ScMo2O6 in P21/c | HSE06, of the electrons alone, at long wavelengths | double refraction: 0.362 | index of refraction (n): 2.773
monoclinic In5Te6(1 3 0) in C2/m, No. 12 | r²SCAN+rVV10 | surface formation energy: 0.45 J m-2
hexagonal TaTe2 in P63mc, No. 186 | vdW-DF3-opt2 | net magnetization: 0.00 μ_B/atom
BiCdO2Cl in P21/m | r²SCAN+D4 | min ω_opt(Γ): 70 1/cm | highest Γ-point phonon frequency including LO–TO splitting: 579 1/cm
rhombohedral CaSb2Te4 in R-3m, No. 166 | perturbation theory (r²SCAN) | high-frequency dielectric constant used as input to AMSET: 17.2
hexagonal Ta2PdAl3 in P63/mmc, No. 194 | DFT-PBEsol | formation energy from the elements: -0.53 eV/atom
LuMoO4 in C2/c | Boltzmann equation in the hybrid HSE06 (remark: without scattering by spins) | ratio of largest to smallest principal lattice thermal conductivity at 300 K from the phonon Boltzmann equation at the HSE06 level: 1.31 | smallest eigenvalue of the HSE06 κl tensor at 300 K: 4.42 W m⁻¹ K⁻¹ | average κL at 300 K (HSE06, BTE): 5.25 W m⁻¹ K⁻¹
defect chalcopyrite CdGa2S4 in I-4 | DFT-r2SCAN | optical dielectric constant calculated with r2SCAN: 5.36; vs experimental value: electronic permittivity 6.2 (along c, 300 K)
zinc-blende GaN in F-43m | r²SCAN+rVV10 | maximum acousto-optic figure of merit M2 for longitudinal waves: 4.79 10⁻¹⁵ s³/kg | Brillouin figure (n⁷p²/ρv)_max: 164.5 10⁻⁹ m² s/kg | mean refractive index change per unit pressure: -4.98 10⁻³ per GPa | highest photoelastic stress coefficient: 4.80 per TPa
Mg2MnF6 in P-31m | r²SCAN+U+rVV10 (remark: the magnetic order is undecided) | net magnetization: 0.00 μ_B/atom
monoclinic ZnFe2Cl8 in C2/m, No. 12 | r²SCAN+U+rVV10 | strongest IR peak wavenumber: 185 1/cm | integrated molar absorption coefficient of the strongest IR line: 647 km/mol per formula unit | volume-normalised total infrared band strength: 10.02 km/mol per Å³ | IR intensity ratio I_max/ΣI: 26 % | frequency of the highest optical mode at q = 0 neglecting LO–TO splitting: 316 1/cm
monoclinic Li5TaO5(0 0 1) in C2/m, No. 12 | r²SCAN+rVV10 | surface formation energy: 0.89 J m-2
Th3Ru2Al4 in P-6 | the Boltzmann equation for a metal (on r²SCAN's electron-phonon coupling, with PBEsol's spin-orbit correction) | electronic mean free path ℓ at T = 300 K from r²SCAN, with any spin–orbit coupling correction included: 2.7 nm | phonon contribution to the electrical resistivity at 300 K: 109.44 micro-ohm cm | line resistivity at 8 nm linewidth and 300 K (square cross-section, r2SCAN with any spin-orbit coupling correction): 111.2 micro-ohm cm | r2SCAN Drude scattering time τ of electrons at 300 K, including any SOC correction: 8.7 fs | ratio of worst-direction to best-direction resistivity in r2SCAN, after any SOC correction: 2.30 | ρph(300 K) along the best-conducting direction (r2SCAN, SOC-corrected where applicable): 88.84 micro-ohm cm
hexagonal Sr3GaN3 in P63/m, No. 176 | DFT-HSE06 | calculated Eg^dir: 1.53 eV | calculated Eg (with SOC): 1.42 eV
In5SnSb3Te in P1 | HSE06 with spin-orbit coupling where it matters, over all directions | conduction-band effective mass: 0.02 m0
La2Zr2O5S2 in I4/mmm, wavelength: 589 | HSE06 with independent particles, at 589 nm | real part of the refractive index at 589 nm from HSE06 bands (provided the direct gap exceeds the photon energy): 2.20 | 589 nm birefringence with the HSE06 hybrid functional (if the photon energy is less than the direct gap): 0.010